First-principles data

rev-vdW-DF2 on r2SCAN+rVV10 geometries run on a-SiO₂ with OH:Si = 1:6 (Si₃₆O₇₅H₆ cell), reaction Si-OH + NH3 → Si-NH2 + H2O of one molecule with one Si-OH bond, at a representative 1.61 Å Si–O bond, with the attacked Si coordinated by 4 O, and the leaving O by 1 H and 1 Si at 125° to that bond (remark: barely checked against measurements; the glass is a bond-switching model; probably about 0.2 eV too low, to judge by coupled cluster on molecules) finished: transition-state energy (relative to the free gas and the empty glass) = 1.23 eV, activation barrier (from the molecule's lowest state beside the bond) = 1.38 eV
r2SCAN meta-GGA run on a-InGaZnO₄ (low density, 4.75 g/cc), Zn atom (bonded to 4 O; to 5 O without the defect; 2.50 Å from the defect) at an O vacancy holding two H (charge 0; as two H on metals; the missing O was bonded to 2 In, 1 Ga and 1 Zn; nearest metals In at 2.0 Å, Ga at 2.3 Å, In at 2.5 Å, Zn at 2.5 Å and Zn at 3.4 Å) (remark: such values missed their lab check; a learned potential made the glass) finished: quadrupole coupling C_Q of ⁶⁷Zn = -44.4 MHz, field-gradient asymmetry η = 0.76
r2SCAN-D4/SMD//B3LYP-D4 run on Si–O bond-breaking reaction of the SiO₂ model cluster Si(OSiH₃)₂(OH)-OSiH₃ with HF and AcOH in water, associative reaction path, 1 M etchant as a preformed complex, 3 added explicit waters (remark: this method missed its lab check; the change with temperature is unreliable) finished: log10 of the Eyring rate per bond in s⁻¹ (80 °C, 1 mol/L of preassociated etchant) = 4.7
PBEsol ΔSCF on r2SCAN+rVV10 geometries run on gaseous phosphoryl chloride (POCl3), O atom (bonded to P), molecule in isolation finished: core-level O 1s binding energy (from the vacuum level, calibrated to one measured line) = 538.01 eV, core-level O 1s binding-energy shift (relative to O bonded to 2 H in gaseous H2O) = -1.89 eV